Computed values

r2SCAN run on PdBr3F (C2/m) finished: main component Vzz of the EFG tensor at F = 22.9 ×10²¹ V/m², (Vxx − Vyy)/Vzz at the F site = 0.03
r2SCAN run on ZnAu4Pd4 (I4/mmm) finished: main component Vzz of the EFG tensor at Pd = 2.37 ×10²¹ V/m², (Vxx − Vyy)/Vzz at the Pd site = 0.29, magnitude of the Pd quadrupole coupling constant = 37.8 MHz, frequency of the uppermost Pd NQR line = 11.2 MHz, main component Vzz of the EFG tensor at Zn = 1.23 ×10²¹ V/m², (Vxx − Vyy)/Vzz at the Zn site = 0.00
r2SCAN run on PbTiTeO6 (P-31c) finished: main component Vzz of the EFG tensor at Te = 1.20 ×10²¹ V/m², (Vxx − Vyy)/Vzz at the Te site = 0.00, main component Vzz of the EFG tensor at O = 9.04 ×10²¹ V/m², (Vxx − Vyy)/Vzz at the O site = 0.38, magnitude of the O quadrupole coupling constant = 5.59 MHz, frequency of the uppermost O NQR line = 1.63 MHz
r2SCAN run on NbZrY2N4 (P2/m) finished: main component Vzz of the EFG tensor at Zr = -0.85 ×10²¹ V/m², (Vxx − Vyy)/Vzz at the Zr site = 0.37, magnitude of the Zr quadrupole coupling constant = 3.61 MHz, frequency of the uppermost Zr NQR line = 1.05 MHz, main component Vzz of the EFG tensor at Nb = -1.80 ×10²¹ V/m², (Vxx − Vyy)/Vzz at the Nb site = 0.87
r2SCAN+rVV10 run on C12H8FeN10 (C2/m) finished: main component Vzz of the EFG tensor at Fe = -2.03 ×10²¹ V/m², (Vxx − Vyy)/Vzz at the Fe site = 0.56
r2SCAN run on PtCdSr2O6 (P2_1/c) finished: main component Vzz of the EFG tensor at Sr = -4.35 ×10²¹ V/m², (Vxx − Vyy)/Vzz at the Sr site = 0.25, magnitude of the Sr quadrupole coupling constant = 32.1 MHz, frequency of the uppermost Sr NQR line = 5.32 MHz, main component Vzz of the EFG tensor at Cd = -2.29 ×10²¹ V/m², (Vxx − Vyy)/Vzz at the Cd site = 0.29
r2SCAN run on YNiCu (P-6m2) finished: main component Vzz of the EFG tensor at Y = -3.59 ×10²¹ V/m², (Vxx − Vyy)/Vzz at the Y site = 0.00, main component Vzz of the EFG tensor at Ni = 2.42 ×10²¹ V/m², (Vxx − Vyy)/Vzz at the Ni site = 0.00, magnitude of the Ni quadrupole coupling constant = 9.48 MHz, frequency of the uppermost Ni NQR line = 4.74 MHz
r2SCAN run on Pd2Rh4Hf2B (I4/mmm) finished: main component Vzz of the EFG tensor at Hf = -3.10 ×10²¹ V/m², (Vxx − Vyy)/Vzz at the Hf site = 0.00, magnitude of the Hf quadrupole coupling constant = 252 MHz, frequency of the uppermost Hf NQR line = 54.0 MHz, main component Vzz of the EFG tensor at Pd = -3.58 ×10²¹ V/m², (Vxx − Vyy)/Vzz at the Pd site = 0.00
r2SCAN+rVV10 run on Ca5Sb2As (Pnma) finished: main component Vzz of the EFG tensor at Sb = 3.47 ×10²¹ V/m², (Vxx − Vyy)/Vzz at the Sb site = 0.67, magnitude of the Sb quadrupole coupling constant = 45.6 MHz, frequency of the uppermost Sb NQR line = 12.7 MHz, main component Vzz of the EFG tensor at As = 5.72 ×10²¹ V/m², (Vxx − Vyy)/Vzz at the As site = 0.02
r2SCAN run on Au4Mg2YSr (R-3m) finished: main component Vzz of the EFG tensor at Mg = 2.24 ×10²¹ V/m², (Vxx − Vyy)/Vzz at the Mg site = 0.00, magnitude of the Mg quadrupole coupling constant = 10.8 MHz, frequency of the uppermost Mg NQR line = 3.23 MHz
r2SCAN run on CuPd3La2Ge4 (P-4m2) finished: main component Vzz of the EFG tensor at La = 4.24 ×10²¹ V/m², (Vxx − Vyy)/Vzz at the La site = 0.38, magnitude of the La quadrupole coupling constant = 21.1 MHz, frequency of the uppermost La NQR line = 4.46 MHz, main component Vzz of the EFG tensor at Cu = -0.30 ×10²¹ V/m², (Vxx − Vyy)/Vzz at the Cu site = 0.00
r2SCAN+rVV10 run on Sr3Ni (Cmcm) finished: main component Vzz of the EFG tensor at Ni = -2.32 ×10²¹ V/m², (Vxx − Vyy)/Vzz at the Ni site = 0.40, magnitude of the Ni quadrupole coupling constant = 9.07 MHz, frequency of the uppermost Ni NQR line = 4.66 MHz